{"formula": "rammelsbergite (nickel diarsenide)", "sg": "Pnnm", "xc": "r2SCAN", "remark": "without LO-TO splitting", "highest optical phonon frequency at Γ [1/cm]": 292}
{"formula": "NiCu3Ag2", "sg": "P-3m1", "case": "+2% uniaxial strain along [0001], other dimensions held", "xc": "PET-OMAD-S (machine-learned potential)", "remark": "without LO-TO splitting", "highest optical phonon frequency at Γ [1/cm]": 256}
{"formula": "La2ZnSn", "sg": "Pmm2", "xc": "HSE06", "remark": "without LO-TO splitting", "highest optical phonon frequency at Γ [1/cm]": 155}
{"formula": "C-type lutetium pyrosilicate", "xc": "r²SCAN+D3(BJ)-ATM", "remark": "without LO-TO splitting", "highest optical phonon frequency at Γ [1/cm]": 1112}